Simulation summary

Formula  Space group  System  Method  Remark  Result
reaction of F⁻ with the SiGe oxide cluster model SiF3-OGe(OH)3 that breaks the Si–O bond in aqueous solution  -  associative pathway, 3 additional explicit waters, etchant concentration 1 mol/L  PBE0-D3(BJ)/SMD//B3LYP-D4  this method missed its lab check; no saddle was found, so a constrained structure stands in for it; in ωB97M-V/SMD it lies below a neighboring minimum, so is no barrier from that side  Gibbs energy of the first transition state relative to the separated reactants (Si-F forms, 25 °C) 8.9 kJ/mol
amorphous SiO2 surface bearing 4.1 OH groups per nm²  -  reaction O-H* + Ge2H6 → O-GeH3* + GeH4, lateral cell area: 1.45 nm²  r2SCAN+rVV10  one patch of a glass that a learned potential made; the slab has a lower form  Bader charge of the reacting O atom at the transition state -1.45 e; Bader charge of the reacting H atom at the transition state 0.53 e
a Ga dangling bond (backed by three N) near the interface of SiO2 on the polar faces of Al0.25Ga0.75N  -  0.6 Å into the Al0.25Ga0.75N from interface 1, the metal face, (0001), of Al0.25Ga0.75N against SiO2, total charge 0, reaction: Ga• + HF → Ga-F + H  HISS  one path at one site in one model; the released atom ends up bonded, not free; an end point may not be fully relaxed; more than one step, with one saddle converged; the path dips below its end; no saddle lies above both ends; not checked against measurements  reverse barrier 1.17 eV
adsorbate-free Ru(0001)  -  N atom (bonded to 2 C and Zr) of intact adsorbed Zr(NMe2)4, areal coverage of 0.99 per square nanometer  PBEsol ΔSCF on r2SCAN+rVV10 geometries  its lab check passed, but had no case like this; the hole is probably overscreened in this small cell; a charge-transfer final state, so the main line may lie higher  core-level N 1s binding energy (from the Fermi level, calibrated to one measured line) 398.01 eV
C at the Σ5 (210)[001] symmetric tilt grain boundary in fcc Cu  -  areal solute density 1.17 atoms/nm²  RPBE  the same calculation in r2SCAN missed its lab check  segregation energy from its most stable site in bulk Cu (negative if bound) (most stable site) -0.53 eV
WSi2  I4/mmm  free-standing 0.63 nm diameter [001] nanowire, 18 atoms per unit cell, composition W6Si12  r2SCAN  this method missed its lab check on elements' work functions  work function 4.60 eV
θ-Al2O3  -  N(O), charge +2, spin 1/2, on the O site with 3 Al at a mean 1.83 Å, about C1 symmetry, nucleus: O with 3 Al at 1.76 to 1.87 Å, 2.56 Å from the atom with the most spin  HSE06  -  net p spin on the atom (in its PAW sphere) 0.021 electrons
amorphous InGaZnO_x (In/Ga/Zn molar ratio 1/1/2)  -  O atom (bonded to 1 In and 2 Zn; 2.67 Å from the defect) at an O vacancy holding two H (charge +2; as one H on metal and a hydroxyl; the missing O was bonded to 2 In and 2 Zn; nearest metals In at 2.0 Å, Zn at 2.5 Å, In at 2.8 Å, Zn at 3.1 Å and Zn at 3.5 Å)  r2SCAN  such values missed their lab check; a learned potential made the glass  quadrupole coupling C_Q of ¹⁷O 5.01 MHz; field-gradient asymmetry η 0.21
CH3CCH* -> CH3CC* + H* on δ-Ni2Si(100) with Ni termination, in the b < a < c setting  -  -  harmonic transition-state theory on r2SCAN+rVV10//rev-vdW-DF2  the same calculation in rev-vdW-DF2 missed its lab check on barriers  log10 of the forward rate constant in s⁻¹ (200 °C) 3.5; log10 of the forward rate constant in s⁻¹ (300 °C) 5.2; log10 of the forward rate constant in s⁻¹ (400 °C) 6.4; log10 of the backward rate constant in s⁻¹ (300 °C, per site at unit coverages) 7.2; log10 of the reaction probability per collision from the gas (300 °C) 0.0
GaAs  F-43m  ordered alloy with Si on 1 of 8 As sites, neutral Ga8As7Si supercell, space group F-43m, uniaxial tension along [111], all other stress components relaxed  HSE06 on r2SCAN geometries  on a coarse k-mesh that may miss the band edges  band gap (from the highest filled to the lowest empty level, so zero if the guest adds carriers, at r2SCAN's highest stress) 0.00 eV
w-GaN:Gd with Gd at 16.7% of cation sites  -  (0001) film, +3% biaxial strain, Ga40Gd8N48 SQS cell, homogeneous polarization switching via the h-BN-like structure  PBEsol  -  spontaneous polarization (half the charge switched along c) 107.7 μC/cm²
amorphous form of Ga2O3  -  Ga atom (bonded to 5 O; 3.79 Å from the defect) at interstitial H (charge -1; as H on metal; nearest metals Ga at 1.5 Å, Ga at 2.9 Å, Ga at 2.9 Å, Ga at 3.0 Å and Ga at 3.3 Å)  LAK on r2SCAN geometries  such values missed their lab check; a learned potential made the glass; usually not the lowest form at this charge; the sign means little, as η is near 1  quadrupole coupling C_Q of ⁷¹Ga 6.5 MHz